Computed values

compound, space group, system, theory, remark, result
orthorhombic SrAu2SnS4(100) surface, I222, film 16.2 angstroms in thickness, PBEsol+D3(BJ), -, ionization energy 5.40 eV
TaTi3Mo2Pt2, I4mm, -, EAM (force field), -, transverse speed of sound in a polycrystal 2.300 km/s; elastic Debye temperature 301.9 K
rhombohedral Mg2YPd4Al(11-20) surface, R-3m, film 11.3 angstroms in thickness, optB88-vdW, doubtful: it includes the strain energy of another functional's geometry, surface energy 1.20 J/m2
monoclinic LaRhSn2, C2/m, "Ba at the La position (BaLa) (14-fold site), 1 of 8 replaced", DFT-PBEsol, -, substitution energy 0.63 eV
wurtz-stannite Ag2CdSiS4, -, "Tl at the Cd position (TlCd), 1 of 4 replaced", TASK, -, net spin moment of the cell 0.989 μB; largest spin moment on one atom 0.192 μB
orthorhombic Sc3Mn2PdGe3(010) surface, Amm2, film 22.5 angstroms in thickness, vdW-DF2, not the ground state, work function 3.86 eV
K2CuVSe4, Fddd, "(100) surface, 5.5 Å film", DFT-PBEsol, -, ionization energy 3.94 eV
rhombohedral LaIrH6, R-3m, "Ce at the La position (CeLa), 1 of 4 replaced", PBEsol+SOC, -, "largest orbital moment on one atom, in size 0.639 μB"
Sn3Ge2Si7, Pm, "C substituting for Ge (next to 2 Si and 2 Sn), 1 in 4", DFT-r2SCAN, -, substitution energy 1.64 eV
tetragonal RbCaSb(100) surface, P4/nmm, film 16.0 angstroms in thickness, vdW-DF3-opt2, doubtful: it includes the strain energy of another functional's geometry, surface energy 0.50 J/m2
tetragonal LaRhNiSi2, P4/nmm, -, MACE-MPA-0 (machine-learned potential), -, elastic constant C44 70.38 GPa; Poisson's ratio (Hill average) 0.276; longitudinal speed of sound in a polycrystal 5.112 km/s; transverse speed of sound in a polycrystal 2.844 km/s; elastic Debye temperature 367.5 K
gamma TiAl, -, "Pb at the Al position (PbAl), 1 of 16 replaced", DFT-r2SCAN, -, density of states within about 0.4 eV of the Fermi level 0.775 states/eV per atom
CaPt7Bi2P2, I4/mmm, "neutral Ca-on-Bi antisite, 24-atom cell, from the pure elements", SevenNet-0 (machine-learned potential), -, formation energy -1.53 eV
W2TiMoTe8, P3m1, "neutral W vacancy (site 2 of 2), 36-atom cell", rVV10, -, density of states within about 0.4 eV of the Fermi level 0.586 states/eV per atom
BaAg2Al2, I4/mmm, -, MACE-MPA-0 (machine-learned potential), -, shear modulus (Hill average) 17.75 GPa; Young's modulus (Hill average) 46.07 GPa; elastic constant C11 67.02 GPa; elastic constant C12 22.96 GPa; elastic constant C13 29.86 GPa; elastic constant C33 45.93 GPa
orthorhombic CoCuCrS4, P222, -, rVV10, -, density of states within about 0.4 eV of the Fermi level 0.488 states/eV per atom; spin polarisation near the Fermi level -56.08 %; shear modulus (Hill average) 14.62 GPa; Young's modulus (Hill average) 37.99 GPa; highest zone-centre vibration of the computed cell 455.5 cm⁻¹; largest spin moment on one atom 1.468 μB
NiCN2, Cmcm, -, vdW-DF-C09, -, largest spin moment on one atom 1.110 μB
delafossite CuInO2, -, -, DFT-PBEsol, -, computed widest gap near the Fermi level 0.403 eV; computed gap between filled and empty levels 0.403 eV
La5ScZn4, -, "(110) film, about 8 Å thick, with Hg for the outermost Zn", vdW-DF-C09, -, computed band gap 0.00 eV
orthorhombic SrMg2Ag(001) surface, Cmcm, film 8.4 angstroms in thickness, DFT-HSE06, -, density of states within about 0.2 eV of the Fermi level 0.410 states/eV per atom
Co9B2Si4, I-42m, "neutral Si vacancy, 30-atom cell", DFT-r2SCAN, -, density of states within about 0.4 eV of the Fermi level 0.569 states/eV per atom; spin polarisation near the Fermi level -35.88 %; net spin moment of the cell 16.25 μB; largest spin moment on one atom 1.516 μB
rhombohedral PtN2O2, R-3m, "Co at the Pt position (CoPt), 1 of 7 replaced", rVV10, doubtful: the cell isn't fully relaxed, net spin moment of the cell 1 μB; largest spin moment on one atom 0.595 μB
monoclinic NaCuMnSe2, Cm, -, DFT-r2SCAN, -, largest spin moment on one atom 4.168 μB
tetragonal Fe3CoPtNi3, P4mm, "Cu at the Ni position (CuNi) (next to 4 Fe, 4 Ni and 4 Pt), 1 of 12 replaced", DFT-PBEsol, -, density of states within about 0.4 eV of the Fermi level 0.962 states/eV per atom; spin polarisation near the Fermi level -30.64 %; net spin moment of the cell 46.1 μB; largest spin moment on one atom 2.688 μB